DFT results

[DFT (r2SCAN)] Ge2MoO5 (P21/c): magnetic moment = 0.00 μB per atom
[G0W0 with spin-orbit coupling] Mg2HgZnS4 (No. 121): computed band gap = 3.28 eV
[DFT (r2SCAN)] Zr3Ge2 (P4/mbm), (221) surface: work function = 3.88 eV
[G0W0@r²SCAN (with r²SCAN's spin-orbit coupling added)] Ag2CdSiSe2S2 (C2): computed least direct gap by G0W0 with spin-orbit coupling = 1.94 eV, computed excess of the least direct gap over the band gap by G0W0 with spin-orbit coupling = 0.11 eV
[DFT (r2SCAN)] Mo2C (Pbcn): resistivity at 300 K of a square wire 8 nm wide in r2SCAN, with any correction for spin-orbit coupling = 40.8 μΩ cm, Drude lifetime of the electrons at 300 K in r2SCAN, with any correction for spin-orbit coupling = 6.5 fs, phonon-limited resistivity at 77 K by Ziman's formula = 4.27 μΩ cm, plasma energy in r2SCAN, with any correction for spin-orbit coupling = 4.67 eV, rise of the phonon-limited resistivity with temperature at 300 K in r2SCAN, with any correction for spin-orbit coupling = 0.396 % per K, ratio of the highest to the lowest resistivity by direction in r2SCAN, with any correction for spin-orbit coupling = 1.43
[DFT (r2SCAN)] Li2Ni12Si7 (No. 174): bulk modulus = 157 GPa
[r²SCAN+rVV10] ZnAlPS (R3m): lattice thermal conductivity along a at 300 K by the Boltzmann equation in r2SCAN = 24.05 W/(m K), lattice thermal conductivity along b at 300 K by the Boltzmann equation in r2SCAN = 24.05 W/(m K), lattice thermal conductivity along c at 300 K by the Boltzmann equation in r2SCAN = 20.72 W/(m K), free path beyond which half of the heat is carried at 300 K by the Boltzmann equation in r2SCAN = 162.0 nm, mean lattice thermal conductivity with one isotope of each element at 300 K by the Boltzmann equation in r2SCAN = 23.85 W/(m K), share of the heat-carrying phonons' scattering that is by four-phonon collisions at 300 K by the Boltzmann equation in r2SCAN = 8.5 %
[a learned potential] Mg2IrCu3 (No. 166), pair: Cu Ir: cost of the cheapest exchange of two atoms by a learned potential, in cells that it relaxed and DFT didn't = 0.41 eV, height of the lowest other order in the smallest cells, or in any if it lies clearly below the crystal, by a learned potential, in cells that it relaxed and DFT didn't = 20 meV per atom
[Boltzmann equation in PET-MAD, on a structure that the potential relaxed and DFT didn't] Ca2ZnSe3 (No. 9), temperature: 300: mean lattice thermal conductivity at 300 K by the Boltzmann equation in a learned potential = 1.92 W/(m K), lattice thermal conductivity in its best direction at 300 K by the Boltzmann equation in a learned potential = 2.45 W/(m K), lattice thermal conductivity in its worst direction at 300 K by the Boltzmann equation in a learned potential = 1.53 W/(m K), ratio of the best direction's lattice thermal conductivity to the worst's at 300 K by the Boltzmann equation in a learned potential = 1.60, mean lattice thermal conductivity with one isotope of each element at 300 K by the Boltzmann equation in a learned potential = 1.95 W/(m K), mean width of the phonons, as a share of their frequency, at 300 K by the Boltzmann equation in a learned potential = 1.97 %
[r²SCANh, of the electrons alone, at long wavelengths] Hf2TiO6 (Pbcn): refractive index = 2.180, birefringence = 0.091
[DFT (r2SCAN)] Pd5InAl2 (No. 139): formation energy = -0.75 eV per atom
[DFT (r2SCAN)] Sc2Zn16Ge (No. 160): formation energy = -0.19 eV per atom
[DFT (r2SCAN)] Sm3NiSi2 (No. 62): formation energy = -0.76 eV per atom
[hybrid DFT (HSE06)] Li2HgGeO4 (I-42m): magnetic moment = 0.00 μB per atom
[phonons at Γ and the response to a field (r²SCAN)] ZnAlAsS (No. 160): static permittivity, as AMSET was given it = 9.8, polar phonon's effective energy = 39 meV
[r²SCAN+rVV10] RhAuBi4 (No. 14): magnetic moment = 0.00 μB per atom